Calculated properties

| Formula | Space group | Case | Functional | Remark | Result |
|---|---|---|---|---|---|
| the gas-phase dissociative ionization e⁻ + GeCl2(CO) → GeCl2⁺ + CO + 2 e⁻ | - | - | B2GP-PLYP-D3(BJ)//ωB97X-D3(BJ) | not checked against measurements | thermochemical threshold energy at 0 K 10.23 eV |
| the gas-phase silylation AlH(CH3)2 + SiH2Cl2 → AlH(SiHCl2)(CH3) + CH4 | - | - | CCSD(T)//ωB97X-D3(BJ) | not checked against measurements | activation enthalpy at 298 K (from separated reactants, singlet path) 133.2 kJ/mol |
| reaction Ti(N(CH3)2)3Cp(g) + 4 Al(CH3)3(g) + 9/2 H2(g) → Al3Ti(s) + AlCp(g) + 3 CH3NCH2(g) + 12 CH4(g) | - | - | optB88-vdW//rev-vdW-DF2 | this method missed its lab check, putting depositions too far uphill | electronic reaction energy -2.21 eV; reaction free energy with each gas at 1 bar (200 °C) -4.95 eV; reaction free energy with each gas at 1 bar (300 °C) -5.62 eV; reaction free energy with each gas at 1 bar (400 °C) -6.24 eV |
| decomposition of surface-bound MoO$_2$(C$_2$H$_5$)F to surface-bound MoO$_2$(C$_2$H$_4$)F and hydrogen adatom on Mo(110) | - | - | rev-vdW-DF2 | - | C-H distance in the transition state (breaking bond) 1.53 Å; magnitude of the transition state's imaginary frequency (rigid slab) 897 cm-1; net Bader charge on the adsorbate in the transition state -2.39 e; zero-point correction to the forward barrier -0.16 eV |
| polar o-ZrO$_2$ co-doped with cation-site Nb (12.5%) and anion-site N (6.25%) | - | stress-free, single Zr$_{28}$Nb$_4$O$_{60}$N$_4$ special quasirandom structure, collective polarization reversal through the Pbcm intermediate with oxygen crossing the cation planes | r2SCAN+rVV10 | this method missed its lab check; real films switch at far lower fields | intrinsic coercive field from the path's steepest slope (forward) 12.4 MV/cm; intrinsic coercive field from the path's steepest slope (backward) 12.4 MV/cm |
| initially bare Ru(0001), after adsorbing 11.9 Br per nm² | - | 0.76 nm² cell | r2SCAN+rVV10 | a rebuilt layer, which a real surface needn't reach | number of broken back bonds in the cell 9 |
| clean m-ZrO$_2$(-111) | - | Cl atom (in Cl4Si2; bonded to Si, and to Zr of the surface) of reacted Si2Cl6 (split into Cl4Si2 (on O and Zr) and 2 × Cl (on Zr)), θ = 0.75 nm⁻² | HSE06 ΔSCF on r2SCAN+rVV10 geometries | not checked against measurements; other products may be lower | core-level Cl 2p3/2 binding-energy shift (relative to Cl bonded to Si in gaseous Si2Cl6) -0.82 eV |
| alpha-quartz SiO$_2$ | P3$_2$21, No. 154 | Zr-B pair (Zr$_{Si}$–B$_{Si}$), charge -1, atom: O with 1 B at 1.46 Å and 1 Zr at 1.89 Å, 1.5 Å from the defect | r2SCAN ΔSCF | such values missed their lab check | core-level O 1s binding-energy shift (relative to the perfect crystal) -3.02 eV; initial-state part of the O 1s shift (relative to the perfect crystal) -2.15 eV; final-state (screening) part of the O 1s shift (relative to the perfect crystal) -0.87 eV |
| In-Ga-Zn oxide (amorphous, 2:1:1 metal atomic ratio) | - | H atom (neighbours Ga at 1.58 Å (which has 3 O), Zn at 1.65 Å (2 O); nearest O at 2.28 and 2.39 Å; H at 2.25 Å) at an O vacancy holding two H (charge 0; as two H on metals; the missing O was bonded to 1 In, 1 Ga and 1 Zn; nearest metals Zn at 1.5 Å, Ga at 2.0 Å, In at 2.2 Å, Ga at 2.8 Å and Zn at 3.7 Å) | HSE06 on r2SCAN geometries | such values missed their lab check, which had only other elements; a learned potential made the glass | quadrupole coupling C_Q of ²H 0.092 MHz; field-gradient asymmetry η 0.27 |
| gaseous Mo(CO)4(OH2)⁺ | - | doublet, cation of: aquatetracarbonylmolybdenum | ωB97X-D3(BJ) | - | highest Hirshfeld spin population on one carbonyl ligand 0.15; Hirshfeld spin population on the aqua ligand 0.02 |
| a-Si$_3$N$_4$ with 4.3 NH$_2$/nm² and 4.3 NH/nm² | - | MoO2Cl2 adsorbed on a full inhibitor layer of acetic acid (bound by AcOH + NH2* → C2H3O2* + NH3; 4.3 per nm²), 1.16 nm² surface unit cell | transition-state theory on r2SCAN+rVV10 | not checked against measurements; one patch of a glass that a learned potential made; the slab has a lower form; with estimated vibrations | Arrhenius activation energy of molecular desorption (400 °C) 1.01 eV; log10 of the prefactor of molecular desorption in s⁻¹ (400 °C) 17.2; log10 of the rate constant of molecular desorption in s⁻¹ (250 °C) 7.5; log10 of the rate constant of molecular desorption in s⁻¹ (400 °C) 9.7; log10 of the rate constant of molecular desorption in s⁻¹ (550 °C) 11.0 |
| reaction HCl* → Cl* + H* on Si-terminated CoSi2(111) precovered with 5.4 SiCl per nm² | - | 1.12 nm² surface supercell | r2SCAN+rVV10//rev-vdW-DF2 | not checked against measurements | reaction energy (each species adsorbed separately) -0.95 eV |
| wurtzite AlN | - | Br at the N position, charge state +2, free-carrier scattering neglected, defect concentration 1 × 10²⁰ cm⁻³, directionally averaged | r2SCAN + T-matrix and Boltzmann transport | this method missed its lab check on dopants that give free carriers; the defect's scattering is probably a little low | reduction of the lattice thermal conductivity at 300 K 63 %; added thermal resistivity at 300 K 5.0 m K/kW |
| Pca2_1 HfO$_2$:(La,Sc) with 3.12% La and 3.12% Sc on the cation sublattice and 1.56% charge-compensating V_O on the O sublattice | - | zero stress, single Hf$_{30}$LaScO$_{63}$ SQS, homogeneous polarization switching via the tetragonal phase | r²SCAN | not checked against measurements; the tetragonal structure is distorted | switching barrier 63.8 meV per formula unit; energy of the reversed state relative to the start, with the dopants left in place 26.1 meV per formula unit; spontaneous polarization (half the charge switched along c) 47.5 μC/cm² |
| Rh$_5$Ga$_2$As | Pbam, No. 55 | r2SCAN cell and atomic positions, with b > a > c | LAK + Boltzmann transport with a constant mean free path | the same calculation in r2SCAN missed its lab check | apparent carrier density from the size of the mean Hall coefficient at 295 K 7.36 ×10²² cm⁻³; Hall mobility at 295 K per nm of mean free path 0.476 cm²/(V s) |
| polar orthorhombic (space group No. 29) HfO$_2$ with Si on 6.25% of cation sites and uncompensated V_O on 3.12% of the O sublattice | - | zero stress, single Hf$_{30}$Si$_2$O$_{62}$ SQS, homogeneous polarization switching via the tetragonal phase | LDA | the same calculation in r2SCAN+rVV10 missed its lab check; the tetragonal structure is distorted; real films switch at far lower fields | intrinsic coercive field from the path's steepest slope (forward) 17.7 MV/cm; intrinsic coercive field from the path's steepest slope (backward) 12.4 MV/cm |